Computed values

formula; case; method; remark; solute contribution to the specific grain boundary resistance [fΩ m²]; resistance–area product (RA) [fΩ m²]; mean electron reflectance [%]; Landauer–Büttiker conductance per unit area [×10¹⁵ S/m²]
S solute at the Σ9 (114)[11̄0] STGB in bcc W; interstitial solute, areal density 1.17 nm⁻²; PBEsol + Landauer transport; "the same calculation in r2SCAN missed its lab check on pure metals' clean boundaries; may not be converged"; 0.1; 1.32; 55.7; 0.4219